| compound | space group | case | functional | remark | hole mass (harmonic mean over directions) [m_e] |
|---|---|---|---|---|---|
| Na3Ba3AsSb2 | P-62m | - | r2SCAN | - | 0.305 |
| Al₂Ag₂STe₃ | C2, no. 5 | - | LDA | - | 0.313 |
| ZrSHCl | R3m, no. 160 | 2D slab, 1 layer | r2SCAN+D3(BJ) | - | 0.611 |
| rubidium lithium tin fluoride RbLiSnF₆ | P312, no. 149 | - | PBEsol | doubtful | 8.429 |